With r²SCAN+rVV10 with HSE06 band edges, we obtain for P21/c Bi2O3(010) on P63/mmc InGaO3(0001) a valence band offset E<sub>v</sub>(Bi<sub>2</sub>O<sub>3</sub>) − E<sub>v</sub>(InGaO<sub>3</sub>) of 1.97 eV. Calculations on Fd-3m Si(110) on F-43m BeTe(110) with r²SCAN+rVV10 with HSE06 band edges yield a valence band offset E<sub>v</sub>(Si) − E<sub>v</sub>(BeTe) of 0.25 eV and a conduction band offset E<sub>c</sub>(Si) − E<sub>c</sub>(BeTe) of -1.02 eV. Calculations on the ScAl<sub>3</sub>N<sub>4</sub>(010) (Cm) [wurtzite (11-20)]/dicalcium silicate (010) (Pnma) interface with r²SCAN+rVV10 with HSE06 band edges yield a valence band offset E<sub>v</sub>(ScAl<sub>3</sub>N<sub>4</sub>) − E<sub>v</sub>(Ca<sub>2</sub>SiO<sub>4</sub>) of 1.40 eV and a conduction band offset E<sub>c</sub>(ScAl<sub>3</sub>N<sub>4</sub>) − E<sub>c</sub>(Ca<sub>2</sub>SiO<sub>4</sub>) of 0.51 eV. With r²SCAN+rVV10 with HSE06 band edges, we obtain for the rubidium manganese fluoride (100) (Pm-3m)/Ba<sub>2</sub>ZnO<sub>3</sub>(001) (C2/c) interface a valence band offset E<sub>v</sub>(RbMnF<sub>3</sub>) − E<sub>v</sub>(Ba<sub>2</sub>ZnO<sub>3</sub>) of -0.26 eV and a conduction band offset E<sub>c</sub>(RbMnF<sub>3</sub>) − E<sub>c</sub>(Ba<sub>2</sub>ZnO<sub>3</sub>) of 0.76 eV. With r²SCAN+rVV10 with HSE06 band edges, we obtain for I41/a BaMoO4(001) on P63/mmc K3As(10-11) a valence band offset E<sub>v</sub>(BaMoO<sub>4</sub>) − E<sub>v</sub>(K<sub>3</sub>As) of -4.69 eV and a conduction band offset E<sub>c</sub>(BaMoO<sub>4</sub>) − E<sub>c</sub>(K<sub>3</sub>As) of 0.10 eV. Calculations on the beryllium sulfide (110) (F-43m)/bismuth oxyselenide (103) (I4/mmm) interface with r²SCAN+rVV10 with HSE06 band edges yield a valence band offset E<sub>v</sub>(BeS) − E<sub>v</sub>(Bi<sub>2</sub>O<sub>2</sub>Se) of -0.41 eV. Calculations on the hafnium disulfide (0001) (P-3m1)/Ba<sub>3</sub>P<sub>4</sub>(010) (Fdd2) interface with r²SCAN+rVV10 with HSE06 band edges yield a valence band offset E<sub>v</sub>(HfS<sub>2</sub>) − E<sub>v</sub>(Ba<sub>3</sub>P<sub>4</sub>) of -1.28 eV and a conduction band offset E<sub>c</sub>(HfS<sub>2</sub>) − E<sub>c</sub>(Ba<sub>3</sub>P<sub>4</sub>) of -0.50 eV. With r²SCAN+rVV10 with HSE06 band edges, we obtain for the InGaO<sub>3</sub>(11-20) (P6<sub>3</sub>/mmc)/cadmium silicon arsenide (101) (I-42d) interface a valence band offset E<sub>v</sub>(InGaO<sub>3</sub>) − E<sub>v</sub>(CdSiAs<sub>2</sub>) of -2.69 eV and a conduction band offset E<sub>c</sub>(InGaO<sub>3</sub>) − E<sub>c</sub>(CdSiAs<sub>2</sub>) of -0.85 eV.